The (100) surface of double perovskite Ba2MnWO6 [Fm-3m] (on: anion) was studied in r²SCAN+U, where its adsorption energy of H on an anion equals 0.18 eV.